Calculated properties

## ScMnRh2 (Fm-3m), Au substituting for Rh, 1 in 16
HSEsol results
density of states within about 0.4 eV of the Fermi level: 0.263 states/eV per atom
spin polarisation near the Fermi level: -13.35 %
largest spin moment on one atom: 4.315 μB

## tetragonal LaRh₂Si₂N (No. 139), O replacing N (O_{N}), on 1 of 5 sublattice sites
r²SCAN results
lattice constant a: 4.037 Å
lattice constant c: 11.69 Å
mean distance from the doped site to its 2 nearest neighbours: 1.748 Å
change in volume per atom: 0.167 %

## (110) tetragonal Ti₂TaBi surface (No. 123), 4.9-Å-thick slab
HSE results
density of states within about 0.2 eV of the Fermi level: 0.791 states/eV per atom

## triclinic Al₅B₂₀C₂N₂₃ (No. 1), two solute atoms far from each other
r²SCAN results
remark: doubtful: the moment doesn't fit the electron count, so bands are partly filled on this k-mesh
net spin moment of the cell: 1.052 μB
largest spin moment on one atom: 0.317 μB

## (112̄0) hexagonal Sc₂N surface (No. 186), 9.6-Å-thick slab
HSE results
work function: 3.18 eV

## (110) orthorhombic ordered YSc₀.₅In₀.₅N₂ surface (No. 25), 8.4-Å-thick slab
HSEsol results
electron affinity: 2.70 eV

## rhombohedral ordered PbS₀.₅Te₀.₅ (No. 160), Cu replacing Pb (Cu_{Pb}) (7-fold site), on 1 of 14 sublattice sites
r²SCAN results
lattice constant a: 4.273 Å
lattice constant c: 24.02 Å
mean distance from the doped site to its 7 nearest neighbours: 3.263 Å
change in volume per atom: -1.427 %

## cubic Fe₂AlGe (No. 221)
r2SCAN+rVV10 results
density of states within about 0.4 eV of the Fermi level: 0.859 states/eV per atom

## Hf4RhCu (P4/mmm), (110) surface, 9.0 Å film
HSE results
density of states within about 0.2 eV of the Fermi level: 0.518 states/eV per atom

## rhombohedral MgIn₂HfO₆ (No. 146), neutral Mg-on-In antisite defect (Mg_{In}) (site 1 of 2), supercell size: 40 atoms
mTASK results
net spin moment of the cell: 1 μB
largest spin moment on one atom: 0.128 μB

## monoclinic KAsF₆ (potassium hexafluoroarsenate(V)) (No. 12), (001) slab, 16.8-Å-thick slab
DFT-LDA results
theoretical smallest direct gap: 5.516 eV

## In4PAs3 (Pmn21), (100) surface, 6.4 Å film
HSE results
electron affinity: 4.29 eV

## orthorhombic BaAg₂VS₄ (No. 23)
r²SCAN results
remark: doubtful: it includes the strain energy of another functional's geometry
energy of formation: -1.07 eV/atom

## Co8Ga (I4/mmm), Zn substituting for Co (next to 11 Co and 1 Ga), 12.5% Zn
HSE results
density of states within about 0.4 eV of the Fermi level: 0.274 states/eV per atom
spin polarisation near the Fermi level: -12.33 %
net spin moment of the cell: 12.1 μB
largest spin moment on one atom: 2.176 μB

## cubic Ba₆MgPbO₂ (No. 225)
WC results
density of states within about 0.4 eV of the Fermi level: 0.746 states/eV per atom

## tetragonal GaAl₄N₂P₃ (No. 119)
mBEEF results
theoretical band gap: 0.34 eV